Calculated properties

## orthorhombic BeSiS3 [C2221], temperature: 300
r2SCAN+rVV10 results
lattice thermal conductivity in its best direction at 300 K by the Boltzmann equation in r2SCAN: 27.98 W/(m K)
mean lattice thermal conductivity with one isotope of each element at 300 K by the Boltzmann equation in r2SCAN: 24.81 W/(m K)
share of the heat-carrying phonons' scattering that is by four-phonon collisions at 300 K by the Boltzmann equation in r2SCAN: 4.8 %
free path beyond which half of the heat is carried at 300 K by the Boltzmann equation in r2SCAN: 97.3 nm
lattice thermal conductivity along a at 300 K by the Boltzmann equation in r2SCAN: 27.20 W/(m K)
lattice thermal conductivity along b at 300 K by the Boltzmann equation in r2SCAN: 17.29 W/(m K)

## orthorhombic ordered K0.5Na1.5MgSiS4 [P222]
r2SCAN+rVV10 results
formation energy: -1.30 eV/atom

## rhombohedral Sn2Te5 [R-3m]
vdW-DF-cx results
formation energy: -0.13 eV/atom

## GdLuO3 [R-3]
r²SCAN results
energy above competing phases: 50 meV/atom

## SrBeSiO(BO3)2 [R3]
HSE06 results
calculated band gap: 5.20 eV

## orthorhombic YSb3S6 [Pmn21], gap: HSE06, wavelength: 1310, height: 262
r2SCAN with the gap of HSE06, with independent particles results
highest principal refractive index at 1310 nm: 3.42

## tetragonal AgGaGeSe4 [I-4]
TASK results
calculated excess of the least direct gap over the band gap in TASK: 0.02 eV

## CsMg3GeBi [P4/nmm]
HSE06 results
volume: 29.8 Å³/atom

## cubic CaFeH3 [Pm-3m]
r²SCAN results
net magnetic moment: 0.20 μB/atom

## NiBeSi [Pnma]
r2SCAN, from the optical spectrum results
plasma energy of the free electrons: 4.42 eV

## triclinic SrPbLa2Ni2Ru2O12 [P1]
r²SCAN results
shear modulus: 65 GPa
Young's modulus: 171 GPa

## tetragonal Mo2Co [I4/mcm]
PBEsol results
formation energy: 0.00 eV/atom

## B2 ScIr [Pm-3m]
PBEsol results
resistivity times mean free path: 25.1 10⁻¹⁶ Ω m²
resistivity times mean free path, along the best axis: 25.1 10⁻¹⁶ Ω m²
resistivity times mean free path, along the worst axis: 25.1 10⁻¹⁶ Ω m²
spin polarisation of the current, negative for the minority spin: 0.00 %

## trigonal YAgS2 [P3m1], carriers: holes
a model fitted to full electron-phonon transport (PBEsol, on bands fitted to HSE06's, with spin-orbit coupling) results
best power factor with holes, as a mean over directions, by a model fitted to full matrix elements: 9.2 μW/(cm K²)

## tetragonal BaAgCuSiTe4 [I-4], temperature: 600, bands: hse06, carriers: holes, doping: 19
perturbation theory (r2SCAN) results
electronic permittivity, as AMSET was given it: 8.8

## cubic PaAu2Sn [Fm-3m]
PBEsol results
formation energy: -0.42 eV/atom